First-principles data

At the DFT-PBEsol level, FeMnNiPt5 [#71] shows a density of 17.07 g cm⁻³, an average nearest-neighbour interatomic distance of 2.694 angstrom, a cell parameter a of 5.425 angstrom, a unit cell dimension b of 5.426 angstrom, a length of lattice vector c of 7.568 angstrom and an average distance from Ni to its 12 nearest neighbors of 2.701 angstrom.